Relaxed structures from a DFT study of N on C's site at the perfect screw dislocation in SiC (F-43m)

They can include metastable forms and reference structures, such as a clean host or a free molecule. Learned potentials proposed many of the starting structures, and made any amorphous part.

The defect in the dipole's cell (C287NSi288, charge -1), relaxed in r2SCAN:
576
Lattice="16.3671 -15.1168 1.5399 15.8743 15.1168 -1.5401 0 0 12.3218" pbc="T T T"
Si 23.153 7.867 -0.745
C 10.64 7.192 -0.574
C 21.36 7.274 -0.589
Si 10.642 5.309 -0.522
Si 12.422 7.832 -0.466
Si 19.551 10.426 -0.459
C 14.236 4.706 -0.383
C 19.583 4.755 -0.437
Si 16.011 5.355 -0.377
C 16.001 7.243 -0.41
Si 17.78 7.89 -0.438
C 12.42 9.715 -0.438
C 17.771 9.779 -0.397
Si 14.192 10.366 -0.366
Si 14.264 2.82 -0.273
C 14.175 12.251 -0.255
Si 15.935 12.91 -0.222
C 10.922 -0.393 0.047
Si 26.009 0.232 0.001
Si 31.331 0.304 0.016
C 15.878 14.796 -0.029
Si 4.421 0.37 0.068
Si 23.056 0.448 0.128
C 19.771 -2.811 0.307
Si 10.877 -2.282 0.295
C 4.373 2.249 0.297
Si 27.68 2.78 0.341
Si 21.55 -2.149 0.354
C 9.127 -2.992 0.523
C 25.911 2.129 0.456
Si 6.146 2.87 0.503
Si 9.094 -4.821 0.602
C 6.142 4.755 0.581
C 23.405 -5.346 0.663
Si 24.061 5.343 0.701
C 24.065 7.233 0.742
C 7.284 -5.363 0.843
Si 7.937 5.341 0.813
C 7.944 7.226 0.768
Si 25.2 -4.754 0.915
C 22.255 4.797 0.935
Si 9.741 7.821 0.929
C 25.197 -2.882 0.997
Si 22.261 2.934 1.026
Si 20.463 7.908 0.988
C 20.46 9.8 1.035
Si 5.422 -2.136 1.145
C 8.27 -0.462 1.121
C 9.805 2.144 1.074
C 11.552 4.682 1.064
Si 13.332 5.325 1.132
Si 18.686 5.38 1.111
C 13.323 7.211 1.092
C 18.679 7.27 1.085
Si 15.101 7.859 1.13
Si 11.522 10.336 1.093
C 3.651 -2.798 1.201
Si 26.962 -2.259 1.224
C 20.496 2.249 1.222
Si 11.576 2.795 1.176
C 16.908 4.735 1.173
C 15.093 9.745 1.166
Si 16.866 10.397 1.169
C 15.164 2.193 1.304
Si 16.932 2.847 1.28
C 16.84 12.283 1.282
Si 20.49 0.351 1.45
C 26.922 -0.379 1.515
C 18.744 -0.291 1.533
Si 1.75 0.339 1.548
Si 9.947 0.266 1.461
Si 15.224 0.305 1.505
C 13.47 -0.352 1.553
C 5.318 -0.256 1.576
Si 28.676 0.273 1.569
C 15.407 -12.925 1.75
Si 13.519 -2.237 1.745
Si 17.172 -12.268 1.772
C 17.081 -2.834 1.765
Si 18.85 -2.174 1.778
C 28.611 2.162 1.82
Si 3.473 2.876 1.84
C 17.153 -10.381 1.878
Si 13.573 -9.797 1.919
Si 18.929 -9.733 1.939
Si 15.345 -7.258 1.919
C 15.336 -5.371 1.881
Si 17.112 -4.719 1.878
C 11.754 -2.89 1.851
C 11.795 -10.44 1.988
C 13.567 -7.907 1.956
C 18.926 -7.846 1.965
C 20.708 -5.315 2.012
Si 11.764 -4.775 1.958
C 22.506 -2.785 2.039
Si 8.181 -2.25 2.01
Si 9.984 -7.289 2.124
Si 20.71 -7.203 2.061
C 9.986 -5.408 2.122
Si 22.503 -4.686 2.137
Si 6.998 0.445 2.105
C 7.053 2.309 2.096
Si 24.98 2.82 2.123
C 24.981 4.71 2.173
Si 23.155 7.88 2.336
Si 6.377 -4.696 2.445
C 8.859 4.695 2.428
C 26.116 -5.429 2.47
C 6.386 -2.793 2.539
Si 24.309 -2.24 2.541
Si 23.05 0.511 2.531
Si 8.859 2.805 2.493
Si 21.357 5.406 2.51
C 10.642 7.194 2.513
C 21.359 7.288 2.498
C 23.179 2.375 2.552
C 19.579 4.763 2.645
Si 10.647 5.311 2.561
Si 12.424 7.831 2.616
Si 17.779 7.888 2.642
C 12.421 9.714 2.645
Si 19.549 10.42 2.622
C 27.89 -2.901 2.743
C 14.232 4.701 2.699
Si 16.009 5.352 2.704
C 16 7.24 2.671
C 17.77 9.776 2.683
Si 14.193 10.365 2.716
Si 2.729 -2.175 2.807
Si 29.646 -2.24 2.847
C 12.481 2.159 2.781
C 17.825 2.227 2.841
Si 14.256 2.813 2.808
Si 19.594 2.876 2.754
C 14.176 12.251 2.829
Si 15.936 12.91 2.862
C 21.397 -0.255 3.037
Si 12.534 0.278 3.044
Si 17.861 0.339 3.035
C 10.73 -0.376 3.133
C 29.616 -0.354 3.05
C 2.632 -0.291 3.056
C 16.116 -0.322 3.073
Si 26.072 0.266 3.138
Si 31.355 0.306 3.088
Si 4.365 0.361 3.14
C 15.88 14.796 3.061
C 18.076 -12.891 3.29
Si 14.502 -12.302 3.327
C 14.417 -2.867 3.301
Si 16.18 -2.207 3.268
C 14.48 -10.412 3.434
Si 16.254 -9.762 3.428
C 18.016 -5.338 3.446
Si 14.439 -4.752 3.413
C 19.767 -2.798 3.384
Si 10.835 -2.253 3.376
Si 21.541 -2.127 3.437
C 24.375 -0.444 3.435
C 4.372 2.252 3.378
Si 27.699 2.793 3.422
C 19.828 -10.357 3.487
C 16.246 -7.874 3.46
Si 12.67 -7.285 3.514
Si 18.025 -7.225 3.488
C 12.666 -5.4 3.484
Si 19.797 -4.688 3.505
C 25.931 2.148 3.532
Si 10.894 -9.805 3.573
Si 21.607 -9.724 3.626
C 10.891 -7.922 3.619
C 21.608 -7.844 3.634
C 9.046 -2.819 3.6
Si 6.136 2.925 3.593
C 23.408 -5.362 3.74
Si 9.065 -4.744 3.68
C 6.138 4.785 3.669
Si 23.402 -7.244 3.791
Si 24.053 5.345 3.781
C 24.061 7.235 3.821
C 7.28 -5.343 3.924
Si 7.942 5.347 3.895
C 7.945 7.231 3.85
Si 25.22 -4.815 3.975
C 25.25 -2.984 4.04
C 22.248 4.788 4.021
Si 9.741 7.826 4.019
Si 22.26 2.908 4.1
C 11.547 4.672 4.148
Si 20.458 7.909 4.073
C 20.453 9.794 4.12
Si 5.423 -2.157 4.223
C 9.785 2.117 4.177
Si 13.33 5.32 4.214
Si 18.683 5.382 4.194
C 13.323 7.208 4.175
C 18.677 7.269 4.167
Si 15.101 7.858 4.212
C 15.094 9.745 4.248
Si 11.523 10.335 4.178
C 3.65 -2.808 4.281
Si 27.001 -2.284 4.288
C 20.486 2.257 4.298
Si 11.567 2.78 4.266
C 16.907 4.736 4.255
Si 16.868 10.397 4.25
C 15.163 2.193 4.384
Si 16.93 2.849 4.361
C 16.844 12.285 4.363
Si 20.502 0.367 4.52
C 13.468 -0.355 4.604
C 27.041 -0.397 4.554
C 5.259 -0.289 4.634
C 18.746 -0.284 4.605
Si 1.755 0.34 4.642
Si 15.218 0.305 4.571
Si 28.739 0.273 4.635
Si 6.979 0.419 4.622
Si 9.901 0.241 4.72
C 15.415 -12.923 4.829
C 17.081 -2.832 4.847
Si 13.514 -2.24 4.814
Si 17.177 -12.267 4.852
C 11.75 -2.895 4.909
Si 18.848 -2.167 4.858
C 28.623 2.159 4.896
Si 3.474 2.877 4.924
C 17.156 -10.381 4.959
Si 13.577 -9.791 5.001
Si 18.93 -9.734 5.019
C 13.569 -7.903 5.039
C 18.924 -7.849 5.045
Si 15.347 -7.256 5.001
C 15.336 -5.369 4.964
Si 11.762 -4.778 5.026
Si 17.112 -4.718 4.96
C 11.8 -10.432 5.071
Si 20.707 -7.212 5.139
C 20.7 -5.328 5.088
C 22.485 -2.824 5.094
C 24.366 -0.461 5.14
Si 9.981 -7.289 5.186
C 9.982 -5.408 5.172
Si 22.49 -4.709 5.208
C 7.043 2.242 5.154
Si 24.953 2.795 5.181
C 24.966 4.694 5.249
Si 8.174 -2.301 5.268
Si 23.151 7.872 5.419
Si 6.367 -4.708 5.535
Si 24.294 -2.3 5.451
C 8.85 4.692 5.507
C 26.112 -5.419 5.563
C 6.367 -2.82 5.642
C 8.263 -0.47 5.607
C 23.149 2.27 5.588
Si 8.839 2.799 5.572
Si 10.643 5.308 5.643
Si 21.354 5.405 5.586
C 10.641 7.192 5.594
C 21.357 7.284 5.58
C 19.577 4.763 5.729
Si 12.423 7.831 5.698
Si 17.78 7.891 5.725
C 12.421 9.713 5.727
Si 19.551 10.426 5.704
C 27.886 -2.903 5.831
Si 19.595 2.877 5.831
C 14.236 4.706 5.781
Si 16.011 5.356 5.786
C 16.001 7.243 5.753
C 17.772 9.779 5.766
Si 14.193 10.364 5.798
Si 2.734 -2.169 5.889
Si 29.644 -2.242 5.932
C 12.499 2.163 5.863
C 17.825 2.227 5.924
Si 14.264 2.82 5.89
C 14.175 12.249 5.91
Si 15.935 12.909 5.942
Si 26.02 0.233 6.042
C 29.607 -0.358 6.145
C 2.663 -0.285 6.144
C 21.332 -0.302 6.078
Si 12.617 0.278 6.123
Si 17.861 0.339 6.112
Si 23.041 0.444 6.072
C 15.879 14.795 6.139
C 10.922 -0.393 6.21
C 16.105 -0.321 6.156
Si 31.348 0.304 6.18
Si 4.423 0.371 6.231
Si 16.176 -2.206 6.35
C 18.077 -12.89 6.373
Si 14.51 -12.299 6.407
C 14.409 -2.862 6.382
C 14.483 -10.412 6.514
Si 16.256 -9.761 6.508
C 16.247 -7.875 6.54
C 18.015 -5.342 6.526
Si 14.434 -4.75 6.494
C 19.763 -2.812 6.463
Si 10.877 -2.281 6.457
Si 21.534 -2.154 6.502
C 4.374 2.251 6.459
Si 27.681 2.772 6.49
C 19.829 -10.355 6.569
Si 12.665 -7.284 6.595
Si 18.025 -7.227 6.568
C 12.657 -5.396 6.565
Si 19.796 -4.696 6.585
C 25.898 2.113 6.581
Si 10.884 -9.808 6.652
Si 21.607 -9.716 6.717
C 10.88 -7.914 6.699
C 21.609 -7.836 6.718
C 9.128 -2.99 6.686
Si 6.147 2.872 6.664
C 6.143 4.758 6.742
C 23.404 -5.347 6.817
Si 9.095 -4.819 6.764
Si 23.403 -7.235 6.873
Si 24.06 5.342 6.861
C 7.943 7.234 6.929
C 24.063 7.231 6.904
C 7.284 -5.36 7.005
Si 25.197 -4.753 7.045
Si 7.938 5.345 6.975
C 25.19 -2.86 7.09
C 22.258 4.783 7.092
Si 9.736 7.84 7.089
C 9.805 2.145 7.236
Si 22.266 2.918 7.166
C 11.552 4.684 7.228
C 18.679 7.271 7.249
Si 20.463 7.909 7.155
C 20.46 9.8 7.2
Si 5.422 -2.135 7.307
C 8.27 -0.461 7.283
Si 11.576 2.796 7.339
C 16.908 4.737 7.337
Si 13.332 5.327 7.295
Si 18.685 5.382 7.277
C 13.323 7.212 7.256
Si 15.101 7.86 7.293
C 15.092 9.746 7.329
Si 11.516 10.347 7.252
Si 16.865 10.397 7.332
C 3.651 -2.798 7.365
Si 26.97 -2.258 7.358
C 20.497 2.248 7.374
Si 16.932 2.849 7.445
C 16.839 12.283 7.446
C 15.164 2.193 7.468
C 26.893 -0.385 7.611
Si 9.947 0.267 7.623
Si 20.487 0.353 7.598
C 13.471 -0.352 7.718
C 5.319 -0.255 7.739
C 18.749 -0.294 7.695
Si 1.75 0.339 7.714
Si 15.224 0.306 7.673
Si 28.663 0.269 7.702
C 15.413 -12.924 7.912
Si 17.176 -12.266 7.934
C 17.084 -2.834 7.926
Si 13.519 -2.238 7.908
Si 18.854 -2.176 7.942
C 17.155 -10.379 8.04
C 15.336 -5.372 8.043
Si 17.113 -4.72 8.04
C 11.754 -2.89 8.013
C 28.599 2.154 7.973
Si 3.474 2.878 8.002
C 11.79 -10.447 8.145
Si 13.572 -9.799 8.079
Si 18.931 -9.731 8.101
C 13.566 -7.909 8.117
C 18.927 -7.844 8.126
Si 15.345 -7.259 8.08
Si 11.764 -4.776 8.12
Si 20.711 -7.201 8.221
C 20.71 -5.312 8.17
C 22.518 -2.779 8.184
Si 8.181 -2.249 8.172
Si 9.983 -7.29 8.285
C 9.985 -5.409 8.284
Si 22.505 -4.685 8.294
Si 6.998 0.447 8.267
C 7.053 2.311 8.257
Si 24.978 2.796 8.263
C 24.978 4.689 8.328
Si 23.11 0.436 8.472
Si 23.156 7.874 8.499
C 26.102 -5.396 8.625
Si 6.377 -4.696 8.608
Si 24.324 -2.24 8.615
C 8.858 4.7 8.588
C 6.386 -2.793 8.702
C 23.191 2.285 8.666
Si 8.859 2.808 8.654
Si 10.645 5.32 8.721
Si 21.365 5.388 8.672
C 10.637 7.208 8.671
C 21.362 7.276 8.66
C 19.583 4.758 8.807
C 16 7.24 8.833
Si 12.421 7.839 8.777
Si 17.778 7.888 8.805
C 12.414 9.723 8.806
C 17.77 9.775 8.845
Si 19.549 10.42 8.784
C 27.874 -2.891 8.899
N 24.452 -0.522 8.934
C 12.481 2.159 8.942
Si 19.604 2.871 8.915
C 14.232 4.702 8.861
Si 16.009 5.353 8.867
Si 14.188 10.369 8.877
Si 2.728 -2.175 8.97
Si 29.634 -2.238 9.007
C 17.833 2.225 9.003
Si 14.257 2.814 8.971
C 14.166 12.255 8.989
Si 15.928 12.911 9.023
C 29.583 -0.354 9.205
C 2.631 -0.292 9.22
C 16.127 -0.322 9.238
C 21.475 -0.256 9.158
Si 12.534 0.278 9.206
Si 17.877 0.338 9.204
Si 31.335 0.304 9.249
C 15.866 14.796 9.22
C 10.73 -0.377 9.294
Si 26.002 0.217 9.261
Si 4.364 0.361 9.303
Si 16.185 -2.208 9.432
C 18.076 -12.891 9.453
Si 14.496 -12.306 9.486
C 14.42 -2.867 9.463
C 19.784 -2.795 9.543
Si 10.834 -2.253 9.537
C 4.371 2.252 9.54
C 14.475 -10.416 9.595
C 19.829 -10.355 9.649
Si 16.252 -9.763 9.589
C 16.245 -7.875 9.621
Si 18.026 -7.224 9.649
C 12.666 -5.404 9.645
C 18.02 -5.336 9.606
Si 14.44 -4.753 9.575
Si 21.57 -2.131 9.602
Si 27.674 2.765 9.58
Si 10.889 -9.817 9.733
Si 12.668 -7.29 9.675
Si 19.804 -4.685 9.668
C 25.892 2.099 9.68
Si 21.608 -9.72 9.787
C 10.889 -7.931 9.78
C 21.61 -7.839 9.795
Si 9.065 -4.746 9.841
C 9.046 -2.821 9.761
Si 6.136 2.927 9.754
C 6.139 4.787 9.83
C 23.406 -5.348 9.9
Si 24.058 5.327 9.943
Si 23.402 -7.233 9.953
C 7.943 7.238 10.011
C 24.062 7.223 9.981
C 7.28 -5.347 10.086
Si 25.205 -4.764 10.135
Si 7.941 5.352 10.056
C 25.215 -2.909 10.187
C 22.265 4.744 10.172
Si 9.735 7.843 10.176
Si 20.459 7.904 10.232
C 9.785 2.118 10.337
Si 22.279 2.847 10.267
C 11.546 4.675 10.306
C 13.321 7.21 10.333
C 18.678 7.266 10.328
C 20.453 9.791 10.28
Si 11.514 10.348 10.34
C 3.65 -2.809 10.443
Si 5.423 -2.157 10.385
Si 11.566 2.782 10.425
C 16.909 4.735 10.415
Si 13.329 5.323 10.374
Si 18.686 5.378 10.355
Si 15.1 7.86 10.371
C 15.092 9.746 10.407
Si 16.866 10.398 10.41
Si 26.977 -2.265 10.453
C 15.165 2.192 10.544
C 20.5 2.242 10.454
Si 16.934 2.847 10.522
C 16.842 12.286 10.522
C 26.965 -0.394 10.719
Si 15.223 0.304 10.732
Si 20.57 0.361 10.678
C 13.471 -0.355 10.764
C 5.26 -0.29 10.795
C 18.791 -0.285 10.764
Si 1.746 0.339 10.803
Si 28.687 0.268 10.792
Si 6.979 0.419 10.783
Si 9.9 0.241 10.88
C 15.406 -12.925 10.99
Si 17.172 -12.269 11.013
C 17.091 -2.83 11.008
Si 13.515 -2.241 10.975
Si 18.866 -2.168 11.022
C 17.153 -10.382 11.119
C 15.338 -5.371 11.125
Si 17.116 -4.718 11.122
C 11.75 -2.897 11.07
C 28.605 2.155 11.058
Si 3.472 2.876 11.085
C 11.787 -10.452 11.23
Si 13.568 -9.802 11.162
Si 18.929 -9.733 11.181
C 13.565 -7.91 11.199
C 18.925 -7.848 11.206
Si 15.345 -7.26 11.162
Si 11.762 -4.781 11.187
Si 9.981 -7.296 11.348
Si 20.709 -7.207 11.301
C 9.982 -5.413 11.333
C 20.706 -5.322 11.252
C 22.498 -2.805 11.261
C 7.042 2.241 11.315
Si 22.498 -4.69 11.374
Si 8.174 -2.301 11.428
Si 24.948 2.76 11.368
C 24.968 4.676 11.413
C 26.1 -5.392 11.722
Si 6.367 -4.711 11.696
Si 24.3 -2.228 11.678
Si 8.839 2.799 11.732
C 8.849 4.692 11.666
Si 21.363 5.39 11.739
C 6.367 -2.822 11.803
C 8.263 -0.471 11.767
C 23.148 2.248 11.796
C 24.432 -0.48 11.932
C 27.87 -2.892 11.997
Si 2.733 -2.169 12.048
C 12.499 2.162 12.022
Si 19.604 2.867 11.993
Si 29.63 -2.238 12.094
C 17.831 2.224 12.082
C 29.58 -0.355 12.304
C 2.66 -0.285 12.302
C 16.114 -0.321 12.311
C 21.364 -0.304 12.272
Si 12.617 0.277 12.282
Si 17.877 0.337 12.268
C 18.073 -12.891 12.533
C 14.411 -2.863 12.542
Si 16.179 -2.206 12.508
Si 14.496 -12.304 12.567
C 14.477 -10.415 12.675
C 19.827 -10.355 12.73
Si 16.252 -9.764 12.669
C 16.246 -7.877 12.701
Si 18.025 -7.227 12.729
C 12.657 -5.397 12.725
C 18.016 -5.342 12.688
Si 14.435 -4.75 12.654
Si 19.798 -4.693 12.748
Si 10.88 -9.818 12.816
Si 12.663 -7.287 12.756
Si 21.606 -9.716 12.878
C 10.879 -7.92 12.86
C 21.608 -7.836 12.88
Si 23.402 -7.232 13.036
